Simulation summary

compound & case & theory & remark & result \\
\hline
bare (10$\bar{1}$0) face of ruthenium & reaction SiMe3(NMe2) → C5H14NSi* + H* (by C-H scission; SiMe3(NMe2) = (dimethylamino)trimethylsilane), slab cell with a surface area of 0.92 nm² & rev-vdW-DF2//r2SCAN+rVV10 & not checked against measurements; its electronic state is in doubt; r2SCAN+rVV10's magnetism here may be an artefact & reaction energy before product desorption, relative to the separated reactants, with the surface annealed -2.08 eV \\
monoclinic ZrO$_2$($\bar{1}$11), hydroxylated (4.5 bridging OH per nm²) & reaction O-[C3H9Si]* + MoO2Cl2 → O-MoO2Cl* + [C3H9Si]Cl at a full inhibitor layer of (dimethylamino)trimethylsilane (bound by SiMe3(NMe2) + H* → SiC3H9* + C2H7N; 3.0 per nm²), slab cell with a surface area of 1.33 nm² & r2SCAN+rVV10 & not checked against measurements & ΔE, separated reactants → adsorbed products -1.07 eV; E(separated products) − E(separated reactants) -0.83 eV \\
Langmuir–Hinshelwood step cyclo[CCCH$_2$CHCHCHCH$_2$CH](a) + O(a) → cyclo[CCCH$_2$CHCHCCH$_2$CH](a) + OH(a) over Rh(211) & - & r2SCAN+rVV10//rev-vdW-DF2 & not checked against measurements; the slab's lower magnetic state isn't used & Δ$_r$E for separately adsorbed species 0.20 eV \\
otherwise clean Si(001)-2×1 & reaction SiH2Cl* → SiHCl* + H* (decomposition of an adsorbed fragment; the group's H moves to a surface Si atom that is three or more bonds from its site, and its Si atom bonds to a surface Si atom that is two bonds from its site) at the two atoms of one dimer (Si-SiH2Cl and Ge-Cl), 2.36 nm² cell & RPBE//r2SCAN+rVV10 & not checked against measurements; a bare dimer is flat rather than buckled in some state & reaction energy, E(products) − E(reactants) -0.21 eV; ΔE$_{rxn}$, product at the best site found -0.63 eV \\
formation of MoO$_2$(NH$_2$)Br* and Br* from MoO$_2$(NH$_2$)Br$_2$* on the Mo/N-terminated β-Mo$_2$N(001) slab & - & optB88-vdW//rev-vdW-DF2 & this method puts whole depositions too far uphill & Δ$_r$E for separately adsorbed species -1.31 eV \\
CH$_3$CH$_2$OH* → CH$_3$CHOH* + H* on Mo(110) precovered with 1.8 CH$_2$CHCHCH$_2$/nm² & lateral cell area: 1.12 nm² & rev-vdW-DF2 & not checked against measurements & Δ$_r$E for separately adsorbed species -0.45 eV \\
dissociation of adsorbed SiF$_4$ into adsorbed SiF$_3$ and an adsorbed F atom on Si-terminated PtSi(011) (axes b < a < c) & - & RPBE//rev-vdW-DF2 & not checked against measurements & Δ$_r$E for separately adsorbed species -1.05 eV \\
surface reaction Hf(NH$_3$)Cl$_4$(ads) → Hf(HCl)(NH$_2$)Cl$_3$(ads) on HfN(100) with Hf/N termination & - & rev-vdW-DF2 & this method puts whole depositions too far uphill; the program warned about an electronic state & Δ$_r$E for separately adsorbed species 1.54 eV \\
a-SnO$_2$ & reaction Sn-O + HF → Sn-F + H-O of one molecule with one Sn-O bond, single reaction site picked for a low TS: breaking bond 2.05 Å, first shell of attacked Sn 5 O, first shell of leaving O 3 Sn, angles to the bond at leaving atom 106° and 126° & r2SCAN+rVV10 & this method missed its lab check on reaction energies; a learned potential made the glass; other bonds change too; the search is unsure in glasses with a metal; the molecule falls apart with no barrier; the attacked bond doesn't fully break & reaction energy relative to the gas-phase molecule and the pristine glass (negative = exothermic) -1.16 eV \\
hydrogenated amorphous silicon-carbon alloy (a-SiC:H) with 42 at.% H (model composition Si$_{40}$C$_{44}$H$_{60}$) & reaction Si-Si + HCl → Si-Cl + H-Si of one molecule with one Si-Si bond, single site chosen for a low-energy TS: bond length 2.28 Å, Si under attack bound to 2 C and 2 Si, departing Si bound to 3 C and 1 Si with angles of 103°, 112° and 117° to that bond & rev-vdW-DF2 on r2SCAN+rVV10 geometries & the same calculation in r2SCAN+rVV10 missed its lab check on reaction energies; the glass is a bond-switching model; other bonds change too & reaction energy relative to the gas-phase molecule and the pristine glass (negative = exothermic) 0.92 eV \\
fluorinated monoclinic HfO$_2$($\bar{1}$11) surface at a F coverage of 18.3 nm⁻² & etch step *HfF4 + *O + HF(g) + H2O(g) → *HfF4-F + *O-H + H2O(g) (HF splitting its H-F bond over HfF4 and O, with H2O as the proton's relay), site with one Hf atom initially bonded to three O (1.96, 1.98, 2.22 Å) and four F (2.01, 2.05, 2.14, 2.34 Å), 1.31 nm² surface cell & rev-vdW-DF2//r2SCAN+rVV10 & not checked against measurements; other bonds change too; the surface is metastable, as it has a lower form & energy of reaction between the separated reactants and the separated products 0.71 eV; lowest reaction energy found among the sites, separated reactants to separated products -0.07 eV \\
amorphous Al$_2$O$_3$ with 7.2 OH/nm² & reaction OH* + ethanedithiol → C2H5S2* + H2O (ethanedithiol = 1,2-ethanedithiol), slab cell with a surface area of 1.11 nm² & optB88-vdW//r2SCAN+rVV10 & not checked against measurements; one patch of a glass that a learned potential made; the slab has a lower form & ΔE, separated reactants → adsorbed products -0.78 eV; E(separated products) − E(separated reactants) -0.22 eV; energy of desorption of the volatile product 0.55 eV \\
reaction Ni(tmeda)* → Ni* + tmeda* on Ni(111) & tmeda: tetramethylethylenediamine & rev-vdW-DF2 & this method puts whole depositions too far uphill & Δ$_r$E for separately adsorbed species 0.96 eV \\
the reaction C2* → 2 C* on Ir(211) & - & rev-vdW-DF2 & not checked against measurements & Δ$_r$E for separately adsorbed species 0.08 eV \\
surface decomposition of SiH$_2$F$_2$* to SiH$_2$F* + F* on the Si termination of CoSi$_2$(111) & - & optB88-vdW//rev-vdW-DF2 & not checked against measurements & Δ$_r$E for separately adsorbed species -0.30 eV \\
reaction Ru(dmbd)(CO)3* → Ru(CH3C(CH)C(CH2)CH3)(CO)3* + H* on Ru/Si-terminated CsCl-type RuSi(110) & dmbd: 2,3-dimethylbutadiene & rev-vdW-DF2 & this method puts whole depositions too far uphill & Δ$_r$E for separately adsorbed species -1.01 eV \\
the reaction AlI2* → AlI* + I* on Al-terminated γ-TiAl(110) & - & optB88-vdW//rev-vdW-DF2 & this method puts whole depositions too far uphill & Δ$_r$E for separately adsorbed species 0.16 eV \\
conversion of cyclo[CCHCH$_2$CHCHCHCHCH]* to cyclo[CCCH$_2$CHCHCHCHCH]* + H* over IrSi(011) (Si-terminated, axes chosen so that b < a < c) & - & RPBE//rev-vdW-DF2 & not checked against measurements & Δ$_r$E for separately adsorbed species -0.12 eV \\
a-Ta$_3$N$_5$ & reaction Ta-N + H2O → Ta-OH + H-N of one molecule with one Ta-N bond, single site chosen for a low-energy TS and product: bond length 1.93 Å, Ta under attack bound to 6 N, departing N bound to 2 Ta with a bond angle of 145° & r2SCAN on r2SCAN+rVV10 geometries & the same calculation in r2SCAN+rVV10 missed its lab check on reaction energies; a learned potential made the glass; other bonds change too; the search is unsure in glasses with a metal; the attacked bond doesn't fully break & reaction energy relative to the gas-phase molecule and the pristine glass (negative = exothermic) -1.29 eV \\
the reaction cyclo[C(CHCH3)CHCHCHCH]* → cyclo[C(CHCH3)CCHCHCH]* + H* on Si-terminated NiSi2(111) & - & RPBE//rev-vdW-DF2 & not checked against measurements & Δ$_r$E for separately adsorbed species 0.62 eV \\
amorphous SiO2 with 4.1 OH per nm² & reaction O-H* + HfCp(NMe2)3 → O-Hf(C5H5)(NMe2)2* + HNMe2 (HfCp(NMe2)3 = (cyclopentadienyl)tris(dimethylamido)hafnium) at a full inhibitor layer of acetic acid (bound by AcOH + OH* → C2H3O2* + H2O; 3.4 per nm²), 1.45 nm² cell & rev-vdW-DF2//r2SCAN+rVV10 & not checked against measurements; one patch of a glass that a learned potential made; the slab has a lower form & ΔE, separated reactants → adsorbed products 0.07 eV; E(separated products) − E(separated reactants) -0.13 eV \\
reaction CH3CH2CH2CH* → CH3CH2CH2C* + H* on Si-terminated ZrSi2(021) (axes c < a < b) & - & RPBE//rev-vdW-DF2 & not checked against measurements & Δ$_r$E for separately adsorbed species -0.27 eV \\
a-Al$_3$O$_3$N & reaction Al-N + H2O → Al-OH + H-N of one molecule with one Al-N bond, one representative site: d(Al–N) = 1.78 Å, attacked Al neighbors 2 O + 2 N, leaving N neighbors 4 Al, ∠Al–N–Al = 94°, 110°, 116° from this bond & PBE0-D3(BJ) on r2SCAN+rVV10 geometries & the same calculation in r2SCAN+rVV10 missed its lab check on reaction energies; a learned potential made the glass; other bonds change too; the search is unsure in glasses with a metal; the attacked bond doesn't fully break & reaction energy relative to the gas-phase molecule and the pristine glass (negative = exothermic) 0.63 eV \\
decomposition IrF* ⟶ Ir* + F* over Al/Ir-terminated IrAl(110) & - & rev-vdW-DF2 & this method puts whole depositions too far uphill & Δ$_r$E for separately adsorbed species 0.19 eV \\